Calculated properties

| formula | space group | case | functional | ΔM_tot per vacancy [μ_B] |
|---|---|---|---|---|
| La3AgSnSe7 | P63 | neutral La vacancy | r2SCAN+rVV10 | 0.00 |